[r²SCAN+rVV10] unsupported 6-cation-layer Hf0.5Zr0.5O2 (100) slab cleaved from the monoclinic P21/c phase, Hf and Zr in alternate planes, at +3% biaxial strain, bare (remark: not checked against measurements): separation of cation layers 1 and 2 (layer 1 outermost, mean of the two faces) = 2.136 Å, separation of cation layers 2 and 3 (layer 1 outermost, mean of the two faces) = 2.746 Å, separation of cation layers 3 and 4 (layer 1 outermost, mean of the two faces) = 2.180 Å
[r²SCAN ΔSCF on r²SCAN+rVV10 geometries] clean amorphous InGaZnO4, N atom (bonded to 3 H, and to Zn of the surface; donating an H bond to O) of intact adsorbed NH3, coverage 0.86 per nm² (remark: its lab check passed, but had no case like this; one small patch, and a learned potential made the glass): N 1s core-electron binding energy (CEBE) from the adsorbate-free substrate's vacuum level on a scale anchored to one measured line = 406.65 eV
[r²SCAN ΔSCF] a-Ga-Zn-O (cation ratio Ga:Zn = 1:1), Zn atom (with a share of the trapped electrons; neighbours O at 2.00, 2.09 and 2.10 Å; nearest metal Zn at 2.50 Å; 4.71 Å from the defect) at interstitial H (charge -1; as a hydroxyl; nearest metals Ga at 2.3 Å, Zn at 2.5 Å, Zn at 2.8 Å, Zn at 2.9 Å and Zn at 3.0 Å) (remark: not checked against measurements; a learned potential made the glass; metals trap two of the electrons, and in HSE06 such forms are almost never as stable as charge +1; includes a lasting rearrangement of the glass; without the cell's charged background, about 0.2 eV higher per unit of positive charge): ΔBE(Zn 2p) relative to the Zn mean in the defect-free film = 0.09 eV
[RPBE + transition-state theory with r²SCAN vibrations] Ni2Si (space group No. 62), Si vacancy (remark: the same calculation in r2SCAN missed its lab check on diffusion in compounds): lg D of the migrating defect in the [010] direction (b axis), D in cm² s⁻¹, 300 °C = -17.6
[HSE06+D3(BJ)//r²SCAN+rVV10] a 4-atom Ni cluster on monolayer h-BN, lowest form found, unreacted with the surface (remark: the same calculation in r2SCAN+rVV10 missed its lab check): per-atom dissociation energy of the supported cluster into isolated adatoms = 1.37 eV, average binding energy per atom of the supported cluster, free-atom reference (positive = bound) = 1.60 eV, fragmentation energy, N → 2 + 2 atoms, both fragments adsorbed = 1.61 eV
[RPBE + a Boltzmann size-effect model] D022-TiGa3 (space group No. 139), averaged over orientations, single crystal with fully diffuse surfaces (remark: not checked against measurements; its bulk resistivity comes from a calculation that missed its lab check): resistivity of a 5 nm wide square wire at 295 K = 42.4 μΩ-cm, resistivity of a 10 nm wide square wire at 295 K = 27.9 μΩ-cm, resistivity of a 20 nm wide square wire at 295 K = 20.6 μΩ-cm, resistivity of a 50 nm wide square wire at 295 K = 16.3 μΩ-cm
[r²SCAN+rVV10] atomic O adsorbed on amorphous SiO2 with 2.1 OSiMe3 and 2.1 OH per nm², coverage 0.69 per nm² (remark: distant slab atoms move, so it may depend on the cell's size; one small patch, and a learned potential made the glass; the surface is metastable, as it has a lower form; at best metastable, as a reacted form is lower in r2SCAN+rVV10; a bond of the surface opens): total Bader charge summed over the adsorbate atoms, net of nuclear charge = -0.83 e, adsorption-induced vacuum level shift = -0.03 eV, modulus of the adsorbate's Hirshfeld-projected spin magnetic moment = 0.00 Bohr magnetons
[PBEsol + dilute-defect thermodynamics] Al2Ca (space group No. 227), Ca-on-Al antisite (remark: not checked against measurements): effective defect formation energy in the stoichiometric compound at low temperature = 1.70 eV